| Crystal | Symmetry | Method | Remark | ΔE_mix vs. I4/mmm CsFe₂P₂ and I4/mmm CsFe₂Sb₂ [meV/atom] |
|---|---|---|---|---|
| Fe₄Cs₂SbP₃ | Amm2 | r2SCAN | doubtful: the cell and its end members may not have kept one structure | 77.95 |